Simulation summary

compound, space group, functional, remark, result
LiGaHfBr₆, "P3̄1c, No. 163", r2SCAN+rVV10, -, calculated smallest valence-to-conduction band separation at the same k-point 2.50 eV; calculated band-gap energy (incl. SOC) 2.17 eV
Dy₂Cu(SO₄)₂(TeO₃)₂, "P1̄, No. 2", HSE, 4f levels left out, calculated smallest valence-to-conduction band separation at the same k-point 4.36 eV; calculated band-gap energy (incl. SOC) 4.33 eV
LaBiO₂Te, "I4mm, No. 107", HSE, -, calculated smallest valence-to-conduction band separation at the same k-point 1.79 eV; calculated band-gap energy (incl. SOC) 1.01 eV; calculated smallest direct gap including spin–orbit coupling (SOC) 1.16 eV
NaBa₃TaS₆, "R3̄c, No. 167", HSE, -, calculated smallest valence-to-conduction band separation at the same k-point 2.20 eV; calculated band-gap energy (incl. SOC) 2.02 eV; calculated smallest direct gap including spin–orbit coupling (SOC) 2.02 eV